DFT results

InGaAsP (#160) was studied in HISS, where its mixing enthalpy with respect to R-3m InGaP2 and R-3m InGaAs2 equals 17.33 meV per atom.